Calculations on C₄MgN₈Sn₃ (R3̄m) with r2SCAN yield a formation energy of 0.0 eV per atom.
Calculations on zinc metastannate (Amm2) with PBEsol yield a formation energy of -1.4 eV per atom.
With MS2, we obtain for SnTeSe4 (C2/m) (remark: doubtful: it includes the strain energy of another functional's geometry) a formation energy of -0.2 eV per atom.
Calculations on Ga4S3Se2Te (Cm) with SevenNet-l3i5 (machine-learned potential) (remark: doubtful: it includes the strain energy of another functional's geometry) yield a formation energy of -0.4 eV per atom.
Calculations on Al₃As₅Ga₄N₂ (Imm2) with PET-OMAD-S (machine-learned potential) yield a formation energy of -0.3 eV per atom.
With r²SCAN+D3(BJ), we obtain for C28H10F8Te4 (P21/c) a formation energy of -0.2 eV per atom.
With PET-OMat-S (machine-learned potential), we obtain for Ag₃Mn (P4/mmm) a formation energy of 0.2 eV per atom.
With rev-vdW-DF2, we obtain for NbSeS (P-3m1) (P-3m1 order with 38% unlike pairs) a formation energy of -1.0 eV per atom.
Calculations on C₄Hf₃Ti₃ (P3m1) with MACE-MPA-0 (machine-learned potential) yield a formation energy of -0.7 eV per atom.
Calculations on Y2SnC (P63/mmc) with HSE06 yield a formation energy of -0.7 eV per atom.
Calculations on TiMoN2 (P4/mmm) with optB88-vdW yield a formation energy of -1.4 eV per atom.
Calculations on Ta3Cr2Rh (P4/mmm) with SevenNet-l3i5 (machine-learned potential) yield a formation energy of -0.2 eV per atom.
Calculations on PtNi8 (I4/mmm) (spins ferromagnetic) with r²SCAN+rVV10 yield a formation energy of 0.0 eV per atom.
With vdW-DF-cx, we obtain for GaRu₂V (P4₂/mmc) (remark: doubtful: it includes the strain energy of another functional's geometry) a formation energy of -0.4 eV per atom.
Calculations on Ge₆Ni₆Ti (P6/mmm) with PET-OMat-S (machine-learned potential) yield a formation energy of -0.3 eV per atom.
Calculations on AgScSrTe₃ (Cmcm) with PBEsol yield a formation energy of -1.1 eV per atom.
Calculations on La2Pt2O7 (Fd-3m) with PBEsol yield a formation energy of -2.0 eV per atom.
With PBEsol, we obtain for CGaMo₂ MAX phase a formation energy of -0.2 eV per atom.
With optB86b-vdW, we obtain for Co₂MoSi₄W₂ (P3m1) (remark: doubtful: it includes the strain energy of another functional's geometry) a formation energy of 0.0 eV per atom.
With SOGGA, we obtain for MgZr3C2 (P63/mmc) a formation energy of -0.7 eV per atom.
With PBEsol, we obtain for Co₂NiSi₂ (R3m) a formation energy of -0.5 eV per atom.
Calculations on As₇La₂SbSc₆ (Imm2) with SevenNet-l3i5 (machine-learned potential) yield a formation energy of -1.3 eV per atom.
Calculations on C₁₈H₈N₄S₂ (C2/m) with r²SCAN+D3(BJ) yield a formation energy of 0.1 eV per atom.
With PBEsol, we obtain for AgCaGa₃ (I4̄m2) a formation energy of -0.4 eV per atom.
With LDA, we obtain for Ti3SnC (Pm-3m) a formation energy of -0.7 eV per atom.
Calculations on CuO₇S₂ (P1̄) with AM05 (remark: doubtful: it includes the strain energy of another functional's geometry) yield a formation energy of -1.0 eV per atom.
Calculations on AlAs₆Ga₄In (Pmm2) with PBEsol yield a formation energy of -0.3 eV per atom.
Calculations on CuO₅PZr (C2/c) with MACE-MPA-0 (machine-learned potential) yield a formation energy of -2.4 eV per atom.
Calculations on Ga₂In₄LaPt (P4/mmm) with r2SCAN yield a formation energy of -0.6 eV per atom.
With PBEsol, we obtain for CoIMgP (Pmm2) (remark: doubtful: it relaxed to a cell whose proportions differ from the given one's by over 8%) a formation energy of -0.2 eV per atom.
Calculations on Al₈AsN₄P₃ (Cm) with PET-OMAD-S (machine-learned potential) yield a formation energy of -0.7 eV per atom.
With HSE06, we obtain for CaO₄Si₄ (I4₁/amd) (remark: doubtful: two programs disagree under PBEsol) a formation energy of -1.2 eV per atom.